DFT results

According to r²SCAN+rVV10, C₁₀H₁₃Cl₃CoN₄ (Cc, monoclinic) has a nearest neighbours (N–H) of 1.01 Å, a nearest neighbours (C–H) of 1.08 Å, a nearest neighbours (C–N) of 1.33 Å, a nearest neighbours (Co–N) of 2.01 Å, a nearest neighbours (H–Cl) of 2.18 Å and a nearest neighbours (Co–Cl) of 2.25 Å.
At the DFT-r2SCAN level, Sn₂Al₄Y₃ (C2/m, monoclinic) shows an absorption of a small sphere in water (400 to 700 nm) of 14 μm²/μm³ and an absorption of a small sphere in water (700 to 1350 nm) of 4.1 μm²/μm³.
According to r²SCAN shifted to the HSE06 gap, Ag₂YO₄ (C2/c, monoclinic) has a refractive index at 589 nm (at 66° from c) of 1.52, a refractive index at 589 nm (at 23° from a) of 2.58 and a refractive index at 589 nm (along b) of 2.95.
According to DFT-r2SCAN, ZrYAs (I4/mmm, tetragonal) has a resistivity times mean free path along worst axis of 33.1 ×10⁻¹⁶ Ω m² and a spin polarisation of current of 8 %.